Calculated properties

r²SCAN+U predicts that Tl2UPuBr8 (P2/m) has a sizes of spin moments (with spin-orbit coupling, U) of 2.62 μB, a sizes of spin moments (with spin-orbit coupling, Pu) of 4.65 μB and a net spin moment (with spin-orbit coupling) of 7.75 μB per formula unit.
r²SCAN+U predicts that CuZn<sub>2</sub>Ta<sub>2</sub>O<sub>8</sub> (No. 15) has a sizes of spin moments (with spin-orbit coupling, Cu) of 0.75 μB and a net spin moment (with spin-orbit coupling) of 1.00 μB per formula unit.
DFT (r2SCAN) gives TaFeRuPt (No. 47) a sizes of spin moments (with spin-orbit coupling, Ta) of 0.27 μB, a sizes of spin moments (with spin-orbit coupling, Fe) of 2.83 μB, a sizes of spin moments (with spin-orbit coupling, Ru) of 0.32 μB and a net spin moment (with spin-orbit coupling) of 2.71 μB per formula unit.
DFT (r2SCAN) predicts that Ba<sub>3</sub>YbRuIrO<sub>9</sub> (No. 186) has a sizes of spin moments (with spin-orbit coupling, Yb) of 0.79 μB, a sizes of spin moments (with spin-orbit coupling, Ru) of 1.17 μB and a sizes of spin moments (with spin-orbit coupling, Ir) of 0.09 μB.
DFT (r2SCAN) gives V<sub>2</sub>CrPt<sub>9</sub> (No. 123) a sizes of spin moments (with spin-orbit coupling, V) of 1.51 μB, a sizes of spin moments (with spin-orbit coupling, Cr) of 3.29 μB, a sizes of spin moments (with spin-orbit coupling, Pt) of 0.13 μB and a net spin moment (with spin-orbit coupling) of 5.48 μB per formula unit.
DFT (r2SCAN) gives UNi<sub>4</sub>Zn (No. 216) a sizes of spin moments (with spin-orbit coupling, U) of 1.16 μB and a sizes of spin moments (with spin-orbit coupling, Ni) of 0.12 μB.
DFT (r2SCAN) predicts that SrAuTeO<sub>6</sub> (No. 5) has a sizes of spin moments (with spin-orbit coupling, Au) of 0.32 μB.
DFT (r2SCAN) gives MnAuZn<sub>2</sub> (No. 139) a sizes of spin moments (with spin-orbit coupling, Mn) of 4.02 μB and a net spin moment (with spin-orbit coupling) of 4.08 μB per formula unit.
DFT (r2SCAN) gives Sc<sub>5</sub>HfZn<sub>6</sub> (No. 65) a sizes of spin moments (with spin-orbit coupling, Hf) of 0.27 μB and a net spin moment (with spin-orbit coupling) of 1.17 μB per formula unit.
DFT (r2SCAN) predicts that Ta<sub>4</sub>Mn<sub>2</sub>Si<sub>5</sub> (No. 72) has a sizes of spin moments (with spin-orbit coupling, Mn) of 2.64 μB.
DFT (r2SCAN) gives AgCrTaS<sub>4</sub> (No. 74) a sizes of spin moments (with spin-orbit coupling, Cr) of 2.95 μB, a sizes of spin moments (with spin-orbit coupling, Ta) of 0.21 μB and a net spin moment (with spin-orbit coupling) of 3.46 μB per formula unit.
DFT (r2SCAN) gives Cs2HgZn3F12 (C2/m) a sizes of spin moments (with spin-orbit coupling, Hg) of 0.31 μB.
r²SCAN+rVV10 predicts that USnSe4 (C2/m) has a sizes of spin moments (with spin-orbit coupling, U) of 1.60 μB.
DFT (r2SCAN) gives Ba<sub>2</sub>PdAmO<sub>6</sub> (No. 225) a sizes of spin moments (with spin-orbit coupling, Pd) of 0.18 μB, a sizes of spin moments (with spin-orbit coupling, Am) of 4.20 μB and a net spin moment (with spin-orbit coupling) of 4.82 μB per formula unit.
r²SCAN+rVV10 gives TlPa2Cl8 (P-1) a sizes of spin moments (with spin-orbit coupling, Pa) of 1.23 μB and a net spin moment (with spin-orbit coupling) of 2.80 μB per formula unit.
DFT (r2SCAN) gives NaTlPuF<sub>6</sub> (No. 163) a sizes of spin moments (with spin-orbit coupling, Pu) of 3.36 μB and a net spin moment (with spin-orbit coupling) of 3.86 μB per formula unit.
r²SCAN+rVV10 gives KAgUS3 (P21/m) a sizes of spin moments (with spin-orbit coupling, U) of 1.77 μB and a net spin moment (with spin-orbit coupling) of 1.89 μB per formula unit.
DFT (r2SCAN) gives Fe<sub>2</sub>PdPt<sub>6</sub> (No. 12) a sizes of spin moments (with spin-orbit coupling, Fe) of 3.48 μB, a sizes of spin moments (with spin-orbit coupling, Pd) of 0.25 μB, a sizes of spin moments (with spin-orbit coupling, Pt) of 0.29 μB and a net spin moment (with spin-orbit coupling) of 8.67 μB per formula unit.
DFT (r2SCAN) predicts that Cs2K3OsO6 (C2/m) has a sizes of spin moments (with spin-orbit coupling, Os) of 0.35 μB.
DFT (r2SCAN) predicts that CrNi<sub>5</sub>Ir<sub>2</sub> (No. 55) has a sizes of spin moments (with spin-orbit coupling, Ir) of 0.24 μB and a net spin moment (with spin-orbit coupling) of 3.36 μB per formula unit.
r²SCAN+U gives BiNi2SnO6 (R3) a sizes of spin moments (with spin-orbit coupling, Ni) of 1.68 μB and a sizes of spin moments (with spin-orbit coupling, O) of 0.15 μB.
DFT (r2SCAN) gives Rh<sub>3</sub>IrPt<sub>12</sub> (No. 123) a sizes of spin moments (with spin-orbit coupling, Rh) of 0.21 μB.
r²SCAN+U predicts that MgThNpO6 (P-31c) has a sizes of spin moments (with spin-orbit coupling, Np) of 0.98 μB.
r²SCAN+rVV10 gives Cs2UNp2S6 (C2/m) a sizes of spin moments (with spin-orbit coupling, U) of 1.94 μB, a sizes of spin moments (with spin-orbit coupling, Np) of 3.41 μB and a net spin moment (with spin-orbit coupling) of 9.63 μB per formula unit.
r²SCAN+rVV10 predicts that Ba2InZrTe5 (Cmc21) has a sizes of spin moments (with spin-orbit coupling, Zr) of 0.47 μB.
DFT (r2SCAN) gives YTaSi (No. 139) a sizes of spin moments (with spin-orbit coupling, Y) of 0.18 μB.
DFT (r2SCAN) predicts that NbCoIr (No. 194) has a sizes of spin moments (with spin-orbit coupling, Nb) of 0.18 μB and a sizes of spin moments (with spin-orbit coupling, Co) of 1.09 μB.
DFT (r2SCAN) predicts that Ac<sub>3</sub>NpN<sub>4</sub> (No. 31) has a sizes of spin moments (with spin-orbit coupling, Np) of 2.71 μB.
r²SCAN+rVV10 predicts that NaBi2USe6 (R3) has a sizes of spin moments (with spin-orbit coupling, U) of 1.20 μB and a net spin moment (with spin-orbit coupling) of 0.94 μB per formula unit.
r²SCAN+rVV10 gives TlCuTcBr<sub>6</sub> (No. 149) a sizes of spin moments (with spin-orbit coupling, Tc) of 2.02 μB.
DFT (r2SCAN) predicts that CaMnHf<sub>2</sub>N<sub>4</sub> (No. 63) has a sizes of spin moments (with spin-orbit coupling, Mn) of 3.10 μB.
r²SCAN+rVV10 gives Cs<sub>2</sub>PaPu<sub>2</sub>Se<sub>6</sub> (No. 12) a sizes of spin moments (with spin-orbit coupling, Pa) of 0.85 μB and a sizes of spin moments (with spin-orbit coupling, Pu) of 4.65 μB.